Simulation summary

In-Ga-Zn oxide (amorphous, 1:4:1 metal atomic ratio), Ga atom (bonded to 4 O; 3.26 Å from the defect) at an O vacancy holding one H (charge +1; as H on metal; the missing O was bonded to 1 In, 1 Ga and 2 Zn; nearest metals Zn at 1.9 Å, Zn at 1.9 Å, In at 2.2 Å, Ga at 2.5 Å and Ga at 3.6 Å) / HSE06 on r2SCAN geometries (remark: such values missed their lab check; a learned potential made the glass) / ⁷¹Ga quadrupolar coupling constant C_Q -5.8 MHz
amorphous In-Ga oxide (In:Ga = 1:5), Ga atom (bonded to 5 O at 1.90 to 2.03 Å) (the lower in coupling of 2 such), defect-free, quenched sample 3 / r²SCAN (remark: such values missed their lab check; a learned potential made the glass) / ⁷¹Ga quadrupolar coupling constant C_Q -17.5 MHz / electric field gradient asymmetry parameter 0.78